Computed values

Q: What does r2SCAN meta-GGA give for In<sub>3</sub>Te<sub>2</sub> (indium telluride) in R-3m (at 1 GPa)?
A: The volume is 30.1 A^3/atom.

Q: What does GGA-PBEsol give for intermetallic W<sub>4</sub>Ta<sub>3</sub>Mo<sub>9</sub> in Pm-3m (+2.4% biaxial strain in the (110) plane)?
A: The volume is 16.2 A^3/atom.

Task: estimate the PBEsol+SOC result for intermetallic SmCoSn in P4/nmm.
Answer: net spin moment 2.20 μB/atom

Task: estimate the HSE06 hybrid DFT result for Ag<sub>5</sub>Te<sub>2</sub>Cl in C2/m (on the lattice of Ag5Se2Cl).
Answer: calculated lowest direct band-gap energy E<sub>dir</sub> 1.700 eV and directionally averaged hole effective mass (harmonic mean) 0.418 m_e